DFT results

| compound | space group | case | method | result |
|---|---|---|---|---|
| alpha-quartz-type BAsO₄ | - | H at an interstitial site (Hᵢ), defect formation energy minimized over growth conditions | r2SCAN with HSE06 band edges | defect formation energy ΔH_D,q (q = +1, E_F = E_V) -2.01 eV; defect formation energy ΔH_D,q (q = 0, E_F = E_V) 2.22 eV; defect formation energy ΔH_D,q (q = -1, E_F = E_V) 5.97 eV |
| cubic Y₃ScO₆ | Ia3̄ | Sc-site Mg (Mg_Sc), defect formation energy minimized over growth conditions | r2SCAN with HSE06 band edges | defect formation energy ΔH_D,q (q = +1, E_F = E_V) 1.69 eV; defect formation energy ΔH_D,q (q = 0, E_F = E_V) 2.06 eV; defect formation energy ΔH_D,q (q = -1, E_F = E_V) 3.08 eV |
| t-BaSnF₄ | - | Sn-site In (In_Sn), defect formation energy minimized over growth conditions | r2SCAN+rVV10 with HSE06 band edges | defect formation energy ΔH_D,q (q = +1, E_F = E_V) -1.60 eV; defect formation energy ΔH_D,q (q = 0, E_F = E_V) 1.31 eV; defect formation energy ΔH_D,q (q = -1, E_F = E_V) 3.29 eV |
| monoclinic ordered Ga₀.₂₅Al₀.₇₅N | Pm | Ga-site Si (Si_Ga), defect formation energy minimized over growth conditions | r2SCAN with HSE06 band edges | defect formation energy ΔH_D,q (q = +1, E_F = E_V) -2.75 eV; defect formation energy ΔH_D,q (q = 0, E_F = E_V) 2.13 eV |